DFT-r2SCAN predicts that ScZnGa5 (P4/mmm) has an absorption of a small sphere in water (400 to 700 nm) of 10 μm²/μm³ and an absorption of a small sphere in water (700 to 1350 nm) of 2.4 μm²/μm³.
DFT-r2SCAN gives Sr3Au2Ge2 (C2/m) an absorption of a small sphere in water (400 to 700 nm) of 19 μm²/μm³ and an absorption of a small sphere in water (700 to 1350 nm) of 9.5 μm²/μm³.
DFT-r2SCAN gives La2Pt4AuSb3 (P-4m2) an absorption of a small sphere in water (400 to 700 nm) of 17 μm²/μm³ and an absorption of a small sphere in water (700 to 1350 nm) of 6.8 μm²/μm³.
DFT-r2SCAN gives Mg3In2Ga2 (P-1) an absorption of a small sphere in water (400 to 700 nm) of 6.0 μm²/μm³ and an absorption of a small sphere in water (700 to 1350 nm) of 2.0 μm²/μm³.
DFT-r2SCAN gives Sc6PSe2S3 (C2/m) an absorption of a small sphere in water (400 to 700 nm) of 30 μm²/μm³ and an absorption of a small sphere in water (700 to 1350 nm) of 12 μm²/μm³.
DFT-r2SCAN predicts that Zr6As2S (C2/m) has an absorption of a small sphere in water (400 to 700 nm) of 15 μm²/μm³ and an absorption of a small sphere in water (700 to 1350 nm) of 5.2 μm²/μm³.
DFT-r2SCAN gives Mg3RhAg (Cmcm) an absorption of a small sphere in water (400 to 700 nm) of 22 μm²/μm³ and an absorption of a small sphere in water (700 to 1350 nm) of 4.6 μm²/μm³.
r2SCAN+rVV10 gives NbBS (P-3m1) an absorption of a small sphere in water (400 to 700 nm) of 11 μm²/μm³ and an absorption of a small sphere in water (700 to 1350 nm) of 6.4 μm²/μm³.
DFT-r2SCAN predicts that LaMg2Zn4 (I4/mmm) has an absorption of a small sphere in water (400 to 700 nm) of 11 μm²/μm³ and an absorption of a small sphere in water (700 to 1350 nm) of 3.1 μm²/μm³.
DFT-r2SCAN gives HfCuZn2 (Cmcm) an absorption of a small sphere in water (400 to 700 nm) of 16 μm²/μm³ and an absorption of a small sphere in water (700 to 1350 nm) of 4.8 μm²/μm³.
DFT-r2SCAN gives Sc5CoIr4 (P4/mmm) an absorption of a small sphere in water (400 to 700 nm) of 20 μm²/μm³ and an absorption of a small sphere in water (700 to 1350 nm) of 4.1 μm²/μm³.
DFT-r2SCAN gives MoZn13 (C2/m) an absorption of a small sphere in water (400 to 700 nm) of 8.8 μm²/μm³ and an absorption of a small sphere in water (700 to 1350 nm) of 3.8 μm²/μm³.
DFT-r2SCAN gives Sc4Te3Se (Cmmm) an absorption of a small sphere in water (400 to 700 nm) of 20 μm²/μm³ and an absorption of a small sphere in water (700 to 1350 nm) of 12 μm²/μm³.
DFT-r2SCAN gives Mg2Ga2Al (P4/mbm) an absorption of a small sphere in water (400 to 700 nm) of 8.4 μm²/μm³ and an absorption of a small sphere in water (700 to 1350 nm) of 4.8 μm²/μm³.
DFT-r2SCAN predicts that U2Al3C4 (P63/mmc) has an absorption of a small sphere in water (400 to 700 nm) of 11 μm²/μm³ and an absorption of a small sphere in water (700 to 1350 nm) of 5.6 μm²/μm³.
DFT-r2SCAN predicts that Nb3C2 (Fddd) has an absorption of a small sphere in water (400 to 700 nm) of 12 μm²/μm³ and an absorption of a small sphere in water (700 to 1350 nm) of 4.9 μm²/μm³.